At the SevenNet-0+D3(BJ) (machine-learned potential) level, orthorhombic dicalcium silicide (Pnma) (under uniaxial strain of -3% in the [010] direction, other dimensions fixed) shows an energy relative to the unstrained structure of 5.541 meV/atom and an axial stress under uniaxial loading (tensile positive) of -2.297 GPa.
According to DFT (PBE), ordered Ge₀.₅Si₀.₅O₂ (C2) (uniaxially strained by +1.5% along [100]) has an energy relative to the unstrained structure of 0.564 meV/atom and an axial stress under uniaxial loading (tensile positive) of 0.907 GPa.